First-principles data

Crystal & Case & Method & Remark & Result \\
\hline
InGaZnO$_4$ in the amorphous state & O atom (bonded to 1 In, 2 Ga and 1 Zn; 3.11 Å from the defect) at an O vacancy (charge 0; the missing O was bonded to 3 In and 1 Ga; nearest metals In at 1.9 Å, In at 2.0 Å, In at 2.5 Å, Ga at 2.5 Å and Ga at 2.9 Å) & DFT (r2SCAN) & such values missed their lab check; a learned potential made the glass & quadrupole coupling C_Q of ¹⁷O -2.03 MHz; field-gradient asymmetry η 0.69 \\
non-crystalline In-Ga oxide of metal composition In:Ga = 1:1 & O atom (bonded to 1 In and 3 Ga; 2.99 Å from the defect) at interstitial H (charge +1; as a hydroxyl; nearest metals Ga at 2.4 Å, In at 2.6 Å, In at 2.6 Å, In at 2.9 Å and In at 3.2 Å) & DFT (r2SCAN) & such values missed their lab check; a learned potential made the glass & quadrupole coupling C_Q of ¹⁷O -2.22 MHz; field-gradient asymmetry η 0.62 \\
a-InGaZnO (In:Ga:Zn = 2:1:2) & O atom (bonded to 1 In, 2 Ga and 1 Zn; to 2 Ga and 1 Zn without the defect; 3.50 Å from the defect) at an O vacancy (charge 0; the missing O was bonded to 1 In, 1 Ga and 1 Zn; nearest metals Zn at 1.7 Å, In at 1.8 Å, Ga at 2.4 Å, Zn at 2.9 Å and In at 3.2 Å) & LAK on r2SCAN geometries & such values missed their lab check; a learned potential made the glass & quadrupole coupling C_Q of ¹⁷O -2.25 MHz \\
a-InGaZnO (In:Ga:Zn = 5:1:6) & O atom (bonded to 4 In; 3.16 Å from the defect) at an O vacancy holding one H (charge +1; as H on metal; the missing O was bonded to 2 In and 2 Zn; nearest metals Zn at 2.2 Å, In at 2.2 Å, Zn at 2.6 Å, Zn at 2.6 Å and In at 2.7 Å) & LAK on r2SCAN geometries & such values missed their lab check; a learned potential made the glass & quadrupole coupling C_Q of ¹⁷O 3.67 MHz \\